Calculated properties

crystal; space group; case; functional; remark; result
MoC; P-6m2; Mo migration by the vacancy mechanism, self-diffusion; DFT (r2SCAN); "not checked against measurements; activation energies built on it missed their lab check"; migration barrier (in all three dimensions) 3.09 eV
SiO2/4H-SiC (polar faces); -; "added N atom (bonded to 3 Si at 1.78 to 1.79 Å; 4.0 Å into the 4H-SiC from the interface at the Si face (0001) of 4H-SiC) at a C vacancy with 3 N in place of 3 Si beside it (charge +2; spin moment 1 μB; 3.7 Å into the 4H-SiC from the interface at the Si face (0001) of 4H-SiC) in a stack"; r²SCAN ΔSCF on HSE06 geometries; "atoms' shifts narrowly missed their lab check; one small model of the interface; the mean of any spin-split line; includes a wider rearrangement of the stack; atoms move off their sites"; core-level N 1s binding energy (from the valence band maximum of 4H-SiC, calibrated to one measured line) 396.84 eV
ZrO2 (polar orthorhombic Pca2₁) doped with Ga on 12.5% of the cation sublattice and charge-balanced by vacancies on 3.12% of O sites; -; stress-free, single Zr28Ga4O62 special quasirandom structure, collective polarization reversal through the Pbcm intermediate with oxygen crossing the cation planes; DFT (LDA); "not checked against measurements; the polar phase is strongly distorted; includes an atom's hop to another site"; "switching barrier 134.9 meV per formula unit; energy of the reversed state relative to the start, with the dopants left in place 22.7 meV per formula unit; spontaneous polarization (half the charge switched along c) 78.8 μC/cm²"
N-for-O substitution in the TaN(001)/a-HfO2/TaN(001) stack; -; 2.1 angstrom from the electrode's outer atomic plane at interface no. 1, bonding partners 3 Hf and 1 Ta, 8.0×10¹³ per square centimetre; LAK; "one site in one model; not checked against measurements"; formation energy at the electrode's Fermi level (against N2 molecules and O2 molecules) 2.43 eV
CH3C(CH2)CCH on the Ru/Si-terminated CsCl-type RuSi(110) surface; -; -; rev-vdW-DF2; this method missed its lab check; "adsorption energy (negative if bound) -2.48 eV; formation energy (against CH4(g) and H2(g)) 4.90 eV"
one W adatom on freestanding perfect 1H-MoS2 monolayer with the in-plane lattice expanded by 6% biaxially; -; -; rev-vdW-DF2 on r²SCAN+rVV10 geometries; "not checked against measurements; assumes that the spin changes freely"; barrier to pass through the sheet from where it lands 2.36 eV
gaseous SnH2Cl; -; name: chlorodihydridotin; ωB97M-V//ωB97X-D3(BJ); not checked against measurements; "vertical ionization energy 8.76 eV; adiabatic ionization energy 7.82 eV; vertical electron affinity 1.86 eV; adiabatic electron affinity 2.54 eV; anion vertical detachment energy 3.03 eV"
TiN (100), bare; -; reaction CoCp(CO)2 → Co(CO)2* + C5H5* (CoCp(CO)2 = dicarbonyl(cyclopentadienyl)cobalt), in-plane cell area 1.16 nm², pressure of the gas 10 Pa; transition-state theory on optB88-vdW//r²SCAN+rVV10; "r2SCAN+rVV10 missed its lab check on sticking probabilities; a higher saddle may lie on the way; a lower path may exist; the saddle may be that of another motion"; log10 of the reverse rate constant in s⁻¹ (250 °C) 11.6
the gas-phase dissociation Rh(dmae)⁺ → Rh⁺ + dmae; -; dmae: 2-dimethylaminoethoxo; ωB97M-V//ωB97X-D3(BJ); "not checked against measurements; an atom's spin-orbit lowering may be too small"; dissociation energy at 0 K 4.22 eV
COS on fluorinated monoclinic HfO2(-111) with 18.3 F/nm²; -; undissociated, 0.76 molecules/nm²; ωB97M-V//r²SCAN+rVV10; "not checked against measurements; the surface is metastable, as it has a lower form; a bond of the surface opens"; adsorption energy (negative if bound) -0.44 eV
sulfur at the Σ9 (221)[1-10] symmetric tilt grain boundary in bcc molybdenum; -; 0.89 nm² per solute atom; DFT (PBEsol); only its sign in r2SCAN was checked against measurements; Rice-Wang change in the work of separation per solute atom (negative if embrittling) (solute at its most stable site on either fracture surface) -1.54 eV
GaAs; -; Ag_Ga, q = -2, n_def = 1 × 10²⁰ cm⁻³, no scattering by free carriers; PBEsol (partly with r²SCAN force constants) + T-matrix and Boltzmann transport; the same calculation in r2SCAN missed its lab check on dopants that give free carriers; "mean phonon-defect scattering rate from the mass change alone (0.5 THz) 0.0043 ns⁻¹; mean phonon-defect scattering rate from the mass change alone (1 THz) 0.10 ns⁻¹; mean phonon-defect scattering rate from the mass change alone (1.5 THz) 1.4 ns⁻¹; mean phonon-defect scattering rate from the mass change alone (2 THz) 10 ns⁻¹; mean phonon-defect scattering rate from the mass change alone (3 THz) 7.0 ns⁻¹; mean phonon-defect scattering rate from the mass change alone (4 THz) 2.0 ns⁻¹"